When antiperovskite Sr3PbO is calculated with r2SCAN+rVV10, the modulus of elasticity in shear is 41 GPa and the elastic modulus is 95 GPa.

When AsTe [P21/c] is calculated with AFQMC on the volume (with the RPA's size correction), the volume from auxiliary-field quantum Monte Carlo is 32.12 Å³ per atom and the relative change in cell volume on going from DFT to auxiliary-field QMC is 3.2 %.

We ran r²SCAN on Ni3Cu intermetallic [I4/mmm] and found that its bulk modulus is 205 GPa.

We ran r2SCAN+rVV10 on Cr9Te [P4/nmm] and found that its V/N is 15.7 Å³ per atom.

When TlPb2BiTeSe3 [Pmmm] is calculated with r2SCAN+rVV10, the V/N is 29.8 Å³ per atom.

When zirconium titanium carbide (Zr2TiC3) [P-3m1] is calculated with r²SCAN, the modulus of elasticity in shear is 172 GPa and the elastic modulus is 415 GPa.

We ran r²SCAN on ThCo2 [I41/amd] and found that its crystal density is 10.44 g cm⁻³, its energy above the lowest-energy combination of other phases is 41 meV/atom, its cohesive energy is 5.21 eV/atom and its total density of states (TDOS) at EF is 0.60 per eV per atom.

We ran r2SCAN+rVV10 on Au2MoO4(CO2) [P-1] and found that its V/N is 14.3 Å³ per atom.

When GeSi3O8 [P3221] is calculated with r²SCAN, the bulk modulus is 42 GPa.

We ran r²SCAN on strontium lanthanum copper oxide (SrLa2CuO5) [Pnma] and found that its net magnetization is 0.00 μ_B/atom.

We ran r2SCAN+rVV10 on GaSnSbSe5 [Pnma] and found that its V/N is 27.9 Å³ per atom.

We ran r²SCAN on gallium hafnium tantalum nitride (Ga2HfTaN5) [Pc] and found that its V/N is 11.5 Å³ per atom.